DFT results

Compound & System & Method & Remark & a_iso(²⁷Al) [MHz] & ²⁷Al dipolar hyperfine coupling b (A∥ = a_iso + 2b) [MHz] \\
\hline
AlN & C–O defect pair (CN–ON), charge +1, spin 1/2, about C1 symmetry, nucleus: Al with 3 N at 1.87 to 1.91 Å and 1 C at 1.95 Å, 1.95 Å from the atom with the most spin & DD-PBE0 on HSE06 geometries & the isotropic part lacks core polarization & -0.21 & 7.32 \\